Within DFT-r2SCAN, indium at the tin position (6-fold site) in YV6Sn6 in P6/mmm, hexagonal (with 16.7% indium) is found to have a lattice constant a of 5.463 Å, a cell length c of 9.314 Å, a ⟨d⟩ from the doped site to its 6 NNs of 2.816 Å and an atomic volume change ΔΩ/Ω0 of 0.499 %.

Within mBJ, a neutral aluminum vacancy defect in Al3PO7 in R3m, rhombohedral (supercell size: 33 atoms) is found to have a net μ_spin per cell of 3 μ_B and a maximum site-projected spin moment of 0.771 μ_B.

Within PBEsol+DMFT, a (11-20)-oriented surface of AuCrTe2 in R-3m, rhombohedral (7.9-Å-thick slab) is found to have a long-time d-shell moment in the paramagnet (maximum over sites) of 3.919 μ_B and a largest instantaneous d-electron local moment of 4.064 μ_B.

Within r²SCAN+rVV10, Ni8Si in I4/mmm, tetragonal is found to have a density of states N(E) averaged over approximately EF ± 0.4 eV of 0.960 states/eV per atom, a degree of spin polarisation around EF of -56.19 % and a maximum site-projected spin moment of 0.558 μ_B.

Within DFT-PBEsol, a (1 0 0)-oriented surface of Ni4Cu3Al in I4/mmm, tetragonal (5.4-Å-thick slab) is found to have a density of states N(E) averaged over approximately EF ± 0.2 eV of 0.940 states/eV per atom.

Within DFT-r2SCAN, a neutral lithium vacancy defect (4-fold site) in Li3Tl2Br5 in C2/m, monoclinic (relative to the pure elements, supercell of 30 atoms) is found to have an E_f of 4.06 eV.

Hf2O in Pnnm, orthorhombic was studied in DFT-r2SCAN (remark: doubtful: two programs disagree under PBEsol), where its lattice constant a equals 5.073 Å and its unit cell dimension b equals 5.707 Å.

A (0 0 1)-oriented surface of LaAgZn2 in Pnma, orthorhombic (15.3-Å-thick slab) was studied in BLYP, where its density of states N(E) averaged over approximately EF ± 0.2 eV equals 0.761 states/eV per atom.

Co3Pd2Ni3 in P3m1, trigonal was studied in DFT-r2SCAN (remark: doubtful: it includes the strain energy of another functional's geometry), where its enthalpy of formation equals 0.08 eV per atom.

Within DFT-r2SCAN, a neutral native scandium interstitial in Sc3ZrO in Pm-3m, cubic (relative to the pure elements, supercell of 35 atoms) is found to have an E_f of 3.43 eV.

Within HISS, a neutral iridium vacancy defect in HfZrMoIr in F-43m, cubic (supercell size: 32 atoms) is found to have a density of states N(E) averaged over approximately EF ± 0.4 eV of 0.562 states/eV per atom.

WMoS3Te in Pm, monoclinic was studied in r²SCAN+D3(BJ), where its hole conductivity effective mass (directional harmonic mean) equals 0.918 m_e.

Indium at the copper position (site 3 of 3) in η2-AlCu (1 out of 15) was studied in BEEF-vdW, where its density of states N(E) averaged over approximately EF ± 0.4 eV equals 0.239 states/eV per atom.

A (100) film of CeCu2Si2 (about 8 Å thick) was studied in DFT-r2SCAN, where its WF equals 3.90 eV.

A (1 1 0)-oriented surface of LiCl in F-43m, cubic (3.8-Å-thick slab) was studied in DFT-PBEsol, where its electron affinity χ equals 1.77 eV.

TiRhAs in F-43m was studied in SevenNet-0 (machine-learned potential), where its enthalpy of formation equals -0.85 eV per atom.

Within SevenNet-0+D3(BJ) (machine-learned potential), a neutral Ga vacancy in BiGaSe3 in P-1 (30-atom cell, from the pure elements) is found to have an E_f of 2.27 eV.

A two-dimensional crystal of AsP3 in Pm, monoclinic (1 ML) was studied in rVV10, where its cleaving energy equals 0.32 J/m^2.

CdPbSn2Be2Se6 in Pm, monoclinic was studied in PET-OMat-S (machine-learned potential), where its volume equals 27.3 Å^3/atom.

Within LAK, AgZn2BO4 in I-42m is found to have a calculated band-gap energy of 1.17 eV.

Within DFT-r2SCAN, a (0 1 0)-oriented surface of YMoN3 in Ama2, orthorhombic (14.4-Å-thick slab) is found to have a surface energy of 1.03 J/m^2.

Within r²SCAN+D3(BJ), a neutral Se vacancy (site 1 of 3) in PtNb2Se6 in C2/m (27-atom cell, from the pure elements) is found to have an E_f of 2.94 eV.

Within DFT-HSE06, zinc at the iron position (site 4 of 5) in Fe5Co3B4 in Cm, monoclinic (1 out of 15) (remark: doubtful: it includes the strain energy of another functional's geometry) is found to have an energy of substitution of 0.97 eV.

Within DFT-PBEsol, a (1 0 0)-oriented surface of BaIr2Sn2 in I4/mmm, tetragonal (4.4-Å-thick slab) is found to have an average distance from each atom to its closest neighbor of 2.716 Å, a film thickness t from the outermost nuclear positions of 3.259 Å and a shortest interatomic distance of 2.536 Å.